[r²SCAN] amorphous Cr50Al25C25 (remark: a learned potential made the glass; this method failed its lab check): thermal conductivity at 300 K = 4.31 W/m-K, κe at 300 K = 3.39 W/m-K, κL(300 K) = 0.92 W/m-K
[r²SCAN] Zr₄B glass (remark: a learned potential made the glass; this method failed its lab check): thermal conductivity at 300 K = 4.92 W/m-K, κe at 300 K = 4.34 W/m-K, κL(300 K) = 0.58 W/m-K
[r²SCAN] Ta-B glass (32 at.% B, balance Ta) (remark: a learned potential made the glass; this method failed its lab check): thermal conductivity at 300 K = 4.53 W/m-K, κe at 300 K = 4.03 W/m-K, κL(300 K) = 0.49 W/m-K
[r²SCAN] Mo-Si glass (33 at.% Si, balance Mo) (remark: a learned potential made the glass; some cells are partly ordered; this method failed its lab check): thermal conductivity at 300 K = 5.29 W/m-K, κe at 300 K = 4.62 W/m-K, κL(300 K) = 0.68 W/m-K
[r²SCAN] amorphous Zr80Cu20 (remark: a learned potential made the glass; this method failed its lab check): thermal conductivity at 300 K = 5.32 W/m-K, κe at 300 K = 4.70 W/m-K, κL(300 K) = 0.62 W/m-K
[r²SCAN] W-Ti-Al glass (17 at.% Ti and 15 at.% Al, balance W) (remark: a learned potential made the glass; some cells are partly ordered; this method failed its lab check): thermal conductivity at 300 K = 4.99 W/m-K, κe at 300 K = 4.53 W/m-K, κL(300 K) = 0.47 W/m-K
[r²SCAN] amorphous Ta₃SiN (remark: a learned potential made the glass; some cells are partly ordered; this method failed its lab check): thermal conductivity at 300 K = 3.73 W/m-K, κe at 300 K = 3.31 W/m-K, κL(300 K) = 0.42 W/m-K
[r²SCAN] amorphous Ni55Ta20Si15Al10 (remark: a learned potential made the glass; this method failed its lab check): thermal conductivity at 300 K = 4.37 W/m-K, κe at 300 K = 3.80 W/m-K, κL(300 K) = 0.57 W/m-K
[r²SCAN] amorphous Zr-Mo-N (38 at.% Mo and 12 at.% N, balance Zr) (remark: a learned potential made the glass; some cells are partly ordered; this method failed its lab check): thermal conductivity at 300 K = 5.29 W/m-K, κe at 300 K = 4.68 W/m-K, κL(300 K) = 0.61 W/m-K
[r²SCAN] Zr-W-Cu-Si glass (14 at.% W, 12 at.% Cu and 9 at.% Si, balance Zr) (remark: a learned potential made the glass; this method failed its lab check): thermal conductivity at 300 K = 4.86 W/m-K, κe at 300 K = 4.33 W/m-K, κL(300 K) = 0.54 W/m-K
[r²SCAN] amorphous Ni54Ti27Zr19 (remark: a learned potential made the glass; this method failed its lab check): thermal conductivity at 300 K = 4.70 W/m-K, κe at 300 K = 3.98 W/m-K, κL(300 K) = 0.72 W/m-K
[r²SCAN] W₄Mo glass (remark: a learned potential made the glass; some cells are partly ordered; this method failed its lab check): thermal conductivity at 300 K = 6.36 W/m-K, κe at 300 K = 5.74 W/m-K, κL(300 K) = 0.62 W/m-K
[r²SCAN] Ni-Ti-Nb-Zr glass (25 at.% Ti, 9 at.% Nb and 7 at.% Zr, balance Ni) (remark: a learned potential made the glass; this method failed its lab check): thermal conductivity at 300 K = 4.76 W/m-K, κe at 300 K = 3.99 W/m-K, κL(300 K) = 0.77 W/m-K
[r²SCAN] amorphous Mo-N-Si-B (24 at.% N, 12 at.% Si and 6 at.% B, balance Mo) (remark: a learned potential made the glass; this method failed its lab check): thermal conductivity at 300 K = 4.40 W/m-K, κe at 300 K = 3.75 W/m-K, κL(300 K) = 0.65 W/m-K
[r²SCAN] Ca-Ti-Mg glass (20 at.% Ti and 12 at.% Mg, balance Ca) (remark: a learned potential made the glass; the alloy has partly unmixed; this method failed its lab check): thermal conductivity at 300 K = 7.45 W/m-K, κe at 300 K = 7.04 W/m-K, κL(300 K) = 0.41 W/m-K
[r²SCAN] Ca-Zr-Mg-P glass (20 at.% Zr, 16 at.% Mg and 5 at.% P, balance Ca) (remark: a learned potential made the glass; the alloy has partly unmixed; this method failed its lab check): thermal conductivity at 300 K = 5.51 W/m-K, κe at 300 K = 5.12 W/m-K, κL(300 K) = 0.38 W/m-K
[r²SCAN] Zr-P-Ta-Cu glass (20 at.% P, 19 at.% Ta and 10 at.% Cu, balance Zr) (remark: a learned potential made the glass; this method failed its lab check): thermal conductivity at 300 K = 4.33 W/m-K, κe at 300 K = 3.87 W/m-K, κL(300 K) = 0.46 W/m-K
[r²SCAN] amorphous Zr-N-Al (31 at.% N and 19 at.% Al, balance Zr) (remark: a learned potential made the glass; this method failed its lab check): thermal conductivity at 300 K = 3.08 W/m-K, κe at 300 K = 2.52 W/m-K, κL(300 K) = 0.56 W/m-K
[r²SCAN] Cu₃La glass (remark: a learned potential made the glass; this method failed its lab check): thermal conductivity at 300 K = 5.90 W/m-K, κe at 300 K = 5.48 W/m-K, κL(300 K) = 0.42 W/m-K
[r²SCAN] amorphous W72Ti28 (remark: a learned potential made the glass; some cells are partly ordered; this method failed its lab check): thermal conductivity at 300 K = 5.58 W/m-K, κe at 300 K = 5.09 W/m-K, κL(300 K) = 0.50 W/m-K
[r²SCAN] Zr-W-Si glass (28 at.% W and 5 at.% Si, balance Zr) (remark: a learned potential made the glass; this method failed its lab check): thermal conductivity at 300 K = 5.34 W/m-K, κe at 300 K = 4.83 W/m-K, κL(300 K) = 0.52 W/m-K
[r²SCAN] Mo-Cu-Al glass (23 at.% Cu and 16 at.% Al, balance Mo) (remark: a learned potential made the glass; some cells are partly ordered; this method failed its lab check): thermal conductivity at 300 K = 5.74 W/m-K, κe at 300 K = 5.04 W/m-K, κL(300 K) = 0.71 W/m-K
[r²SCAN] amorphous Ti-N (31 at.% N, balance Ti) (remark: a learned potential made the glass; some cells are partly ordered; this method failed its lab check): thermal conductivity at 300 K = 4.12 W/m-K, κe at 300 K = 3.33 W/m-K, κL(300 K) = 0.79 W/m-K
[r²SCAN] Ni₇B₃ glass (remark: a learned potential made the glass; this method failed its lab check): thermal conductivity at 300 K = 7.60 W/m-K, κe at 300 K = 6.67 W/m-K, κL(300 K) = 0.93 W/m-K